Calculated properties

At the LDA on r2SCAN geometries level, slip along [010] on the (101) plane of PtSi (platinum monosilicide) (Pnma) (between atomic planes 1.53 Å apart, axes b < a < c) (remark: not checked against measurements) shows an unstable stacking energy, atoms relaxed laterally as well as along the fault normal of 681 mJ/m². At the RPBE//rev-vdW-DF2 level, the step in which adsorbed CH$_2$CO and adsorbed O react to give adsorbed CHCO and adsorbed OH on Mo(110) (remark: not checked against measurements) shows a reaction energy with each species adsorbed separately of 0.51 eV. According to ωB97X-D3(BJ), the TS for the gas-phase reaction of CH$_3$C(O)OH with cyclo[OSiH$_2$OSiH$_2$OSiH$_2$] to give CH$_3$C(O)OSiH$_2$OSiH$_2$OSiH$_2$OH (singlet path; second reactant: a molecular model of a siloxane ring of three Si; surface modeled: silica) has a forming Si–O bond length of 1.80 angstrom and a Si–O Mayer bond order (forming bond) of 0.76. At the ωB97M-V//r2SCAN+rVV10 level, the reaction Mo(CO)6 → Mo(CO)5* + CO at a full inhibitor layer of methanesulfonic acid (bound by MeSO3H + NH2* → CH3SO3* + NH3; 3.4 per nm²), less one molecule per cell, on amorphous Si3N4 with 4.3 NH2 and 4.3 NH per nm² (1.16 nm² cell) (remark: not checked against measurements; its edge-sharing tetrahedra may be unusually reactive; one patch of a glass that a learned potential made; the slab has a lower form) shows a TS energy relative to separated reactants of 0.69 eV, an activation energy from the adsorbed state of 1.45 eV, a change in transition-state energy on inhibition, inhibited minus uninhibited, most favourable site on each surface of 0.12 eV, a reaction energy from the separated reactants to the adsorbed products of 0.12 eV and a ΔE, separated reactants → separated products of 0.29 eV. At the DFT-r2SCAN level, glide on (111) with slip vector 1/6[11$\bar{2}$] in ZnS (zinc monosulfide) (F$\bar{4}$3m) (in the glide set, with 2×10²⁰ free holes per cm³) shows a modulus of the Burgers vector for this slip of 2.201 angstrom. According to rev-vdW-DF2, Cu-substituted RuAl(100) (Al-terminated, one Al → Cu, site depth 2.8 Å) (remark: this method missed its lab check on pure metals) has a substitution energy of Cu for Al relative to bulk Cu and bulk Al of 2.08 eV and an energy change on moving the impurity to this site from an equivalent site 5.8 Å below the surface of -0.23 eV. According to transition-state theory on optB88-vdW//r2SCAN+rVV10, the reaction [C4H9S]* + Hf(NMe2)4 → NMe2* + [C4H9S]Hf(NMe2)3 (Hf(NMe2)4 = tetrakis(dimethylamido)hafnium) at a full inhibitor layer of butanethiol (bound by BuSH → C4H9S* + ½ H2; 6.1 per nm²) on bare Cu(111) surface (1.48 nm² cell, gas at 10 Pa) (remark: not checked against measurements; a surface atom is drawn up, over an unknown barrier; an inhibitor lifts off the surface, over an unknown barrier; from a constrained structure, not a true saddle; includes a rearrangement of the surface; the top may be a constrained point on the way into the layer; with estimated vibrations) has an Arrhenius activation energy of the reaction from the adsorbed state at 250 °C of 2.75 eV, a log10 of the rate constant from the adsorbed state in s⁻¹ at 250 °C of -16.6 and a log10 of the reactive uptake coefficient at 250 °C of -29.9. According to HISS, a vacant O site near the interface of orthorhombic-phase Hf$_{0.5}$Zr$_{0.5}$O$_2$(100) on amorphous SiO$_2$ (0.7 Å into the orthorhombic Hf0.5Zr0.5O2 from interface 1, total charge 0, reaction: the O vacancy + H2 → 2 H on its cations) (remark: one path at one site in one model; the start was held apart, and is no minimum; the H2 is bound to the site; not checked against measurements) has a ΔE = E$_{final}$ − E$_{initial}$ of -2.24 eV. At the a collision-limit estimate on ωB97M-V//PBE0-D3(BJ) level, the gas-phase reaction BMe2(hmds) → BMe2 + hmds (hmds: bis(trimethylsilyl)amido) (remark: not checked against measurements) shows an upper limit of log10 k∞ (k∞ in s⁻¹) at 200 °C of -37.8, an upper limit of log10 k∞ (k∞ in s⁻¹) at 300 °C of -27.4 and an upper limit of log10 k∞ (k∞ in s⁻¹) at 400 °C of -20.1. According to DFT-r2SCAN, an O atom (bonded to 4 Zn; 3.43 Å from the defect) (the lower in shift of 2 such) at an O vacancy (charge +2; the missing O was bonded to 4 Zn; nearest metals Zn at 1.9 Å, Zn at 2.0 Å, Zn at 2.1 Å, Zn at 2.5 Å and Zn at 2.9 Å) in a-In-Zn-O (cation ratio In:Zn = 1:5) (remark: not checked against measurements; a learned potential made the glass; without the cell's charged background, about 0.2 eV higher per unit of positive charge; with the core hole its sign may differ) has a ΔE$_B$(O 1s, initial state) with respect to the pristine-film O average of -0.34 eV and a defect-induced initial-state shift in the O 1s binding energy of the same atom of 0.22 eV. According to harmonic transition-state theory on RPBE//rev-vdW-DF2, CHNH$_2$_ad → CNH$_2$_ad + H_ad on δ-Ni$_2$Si (100) (Ni-terminated, axes b < a < c) has a decadic logarithm of the forward rate coefficient in s⁻¹ at 200 °C of 8.2, a decadic logarithm of the forward rate coefficient in s⁻¹ at 300 °C of 9.3, a decadic logarithm of the forward rate coefficient in s⁻¹ at 400 °C of 10.0 and a log10(k$_{rev}$/s⁻¹) at 300 °C, per site at unit coverages of 12.0. At the RPBE on r2SCAN geometries level, Al solute in Ta$_2$C (ditantalum carbide) (P$\bar{3}$m1) (rich limits set by the pure elements or spontaneous vacancies, ignoring other compounds) (remark: not checked against measurements) shows an activation energy for interstitial diffusion at equilibrium under Ta-rich conditions, referenced to the most stable site of 6.92 eV and an activation energy for interstitial diffusion at equilibrium under C-rich conditions, referenced to the most stable site of 7.92 eV.